Computed values

Formula, Space group, Case, Functional, Relative energy taking the P31m atomic ordering with 67% unlike-species pairs as zero [meV per atom]
Zn3SiGe2C3S3, P31m, P31m order with 33% unlike pairs, DFT-PBEsol, 5.841